DFT results

We ran r2SCAN meta-GGA on BiTl2SbTe4 (space group No. 10) (temperature: 900, carriers: holes, doping: 19) and found that its rate at which polar phonons scatter holes in the pure crystal at 900 K is 134.4 per ps, its holes' deformation potential is 4.8 eV and its electronic permittivity, as AMSET was given it is 26.2.